DFT results

## a Si dangling bond (backed by three O) near the interface of SiO2 on Si(001) (model 3), 3.6 Å into the amorphous SiO2 from interface 2, total charge 0, reaction: Si• + H2O → Si-OH + H
HISS + transition-state theory with a kT/h prefactor results
remark: one path at one site in one model; the released atom ends up bonded, not free; not checked against measurements
common logarithm of the forward rate coefficient in s⁻¹, with zero-point correction, at 125 °C: 1.0
common logarithm of the forward rate coefficient in s⁻¹, with zero-point correction, at 400 °C: 6.1

## wurtzite BeO containing 16.7 at.% magnesium relative to total cations, no applied stress, one SQS realization with cell contents Be40Mg8O48
DFT-PBEsol results
remark: not checked against measurements
c-axis longitudinal acoustic velocity with piezoelectric stiffening: 10.85 km s⁻¹